DFT results

| Compound | System | Functional | Remark | Reaction energy (from the separated reactants to the adsorbed products) [eV] | Reaction energy (from the separated reactants to the separated products) [eV] |
|---|---|---|---|---|---|
| a-HfO2 surface covered with fluorine at 6.7 atoms/nm² | reaction [C2H6N]* + MoO2Cl2 → Cl* + [C2H6N]MoO2Cl at a full inhibitor layer of (dimethylamino)trimethylsilane (bound by SiMe3(NMe2) + F* → C2H6N* + SiC3H9F; 2.5 per nm²), less one molecule per cell,, slab cell with a surface area of 1.19 nm² | HSE06-D3(BJ)//r2SCAN+rVV10 | not checked against measurements; one patch of a glass that a learned potential made; other bonds change too; the slab has a lower form | -2.51 | -0.86 |